With DFT (PBE), we obtain for lithium indium telluride (space group P3m1) an average volume per atom of 33.8 Å3/atom.

With DFT (PBEsol), we obtain for a neutral Sc vacancy in AuCu3-type ScIn3 (space group Pm-3m) (32-atom cell) a N(E) within ~0.4 eV of EF of 0.468 states/eV per atom.

Calculations on a Sc_Ta center (next to 6 Si, 2 Ta and 4 W) in Si4 Ta2 Ti1 W1 (space group Pmm2) (1/8 substitution) with DFT (PBE) yield a N(E) within ~0.4 eV of EF of 0.484 states/eV per atom.

Calculations on CsCl-type cobalt aluminide with DFT (PBEsol) yield an average volume per atom of 11.2 Å3/atom.

With DFT (PBE), we obtain for the Mg1 O2 Zn1 (001) surface (space group I41/amd) (film 6.5 angstroms in thickness) an electron affinity χ of 3.34 eV.

With PBE+D3(BJ), we obtain for Sn3S4Se2 (space group Cm) (remark: doubtful) an effective mass of electrons of 0.34 m₀.

Calculations on the Ge1 La1 Pt2 Si1 (100) surface (space group P4/nmm) (film 6.5 angstroms in thickness) with MACE-MPA-0 (machine-learned potential) yield a γ_surf of 1.05 J/m2.

Calculations on the C1 N1 Ti2 (11-20) surface (space group R-3m) (film 4.5 angstroms in thickness) with DFT (LDA) yield a N(E) within ~0.2 eV of EF of 0.427 states/eV per atom.

With DFT (r2SCAN), we obtain for the Ge1 O4 Si1 (010) surface (space group Cmmm) (film 12.4 angstroms in thickness) a computed band gap of 2.60 eV.

Calculations on a sheet of HfPtSSe3 (space group Pm) (2 layers) with DFT (LDA) (remark: doubtful) yield an ionization potential (IP) of 5.45 eV.

With MACE-MPA-0 (machine-learned potential), we obtain for Ge1 Hf1 N8 Si2 Sn2 (space group Pm) an average volume per atom of 13.7 Å3/atom.

Calculations on the (100) surface of TiCrSi2 (space group Imm2) (5.9 Å film) with DFT (PBEsol) (remark: doubtful) yield a mean nearest-neighbor separation of 2.410 Å, a slab thickness d between the centres of the outermost atoms of 4.523 Å and a closest atom–atom distance of 2.384 Å.

With DFT (r2SCAN), we obtain for the (11-20) surface of SnSi2Ge3 (space group P3m1) (8.0 Å film, hydrogen-capped) an ionization potential (IP) of 4.67 eV.

With HSE06@PBE, we obtain for the aluminum niobate (010) surface (space group Cmmm) (film 6.5 angstroms in thickness) a computed band gap of 4.93 eV.

With DFT (LDA), we obtain for the Al1 In1 N2 (100) surface (space group Pmn21) (film 8.2 angstroms in thickness) (remark: doubtful: it includes the strain energy of another functional's geometry) a γ_surf of 1.74 J/m2.

Calculations on silica (space group P6322) with hybrid DFT (HSE06) yield a computed largest gap near EF of 7.280 eV and a computed E_gap (HOMO-LUMO) of 7.280 eV. When SiO2 (phase not stated) is measured, the band gap is 9.0 eV (300 K).